DFT results

| formula | symmetry | system | functional | remark | result |
|---|---|---|---|---|---|
| Ir<sub>3</sub>Pd<sub>3</sub>Ge<sub>2</sub>Si | Amm2, orthorhombic | - | DFT (PBEsol) | - | formation energy from the elements -0.34 eV/atom |
| ordered Mg<sub>0.25</sub>Zn<sub>0.75</sub>Se<sub>0.5</sub>Te<sub>0.5</sub> | P3m1, trigonal | - | r²SCAN+D3(BJ) | without LO-TO splitting | highest Γ-point phonon frequency 313 1/cm |
| Cu<sub>2</sub>GaBS<sub>4</sub> | I-4, tetragonal | +3% [100] uniaxial strain | DFT (r2SCAN) | - | calculated energy band gap 2.11 eV |
| BaMg<sub>2</sub>AgAl | I4mm, tetragonal | - | hybrid DFT (HSE06) | - | V/N 27.4 Å3/atom |
| Ca<sub>2</sub>AlSi<sub>3</sub> | Imm2, orthorhombic | - | HISS | - | DOS within ~0.2 eV of E<sub>F</sub> 0.270 states/eV per atom |
| CaAuSb | P6<sub>3</sub>mc, hexagonal | -2.4% [1-100] uniaxial strain | DFT (PBEsol) | - | calculated energy band gap 0.00 eV |
| RbLiMgSe2 | I-4m2 | - | DFT (PBEsol) | - | hole effective mass (harmonic mean over directions) 1.033 m₀; G<sub>H</sub> 13.89 GPa; VRH Young's modulus 35.31 GPa; single-crystal elastic constant C11 58.16 GPa; single-crystal elastic constant C12 8.51 GPa |
| B2NAs | P-4m2 | - | DFT-LDA | - | calculated energy band gap 0.00 eV |